Simulation summary

Task: estimate the SG4 result for WAl2 (P6422) (at 4 GPa).
Answer: average volume per atom 15 Å³ per atom

Task: estimate the PET-OMAD-S (machine-learned potential) result for OsIn3 (P42/mnm).
Answer: average volume per atom 22 Å³ per atom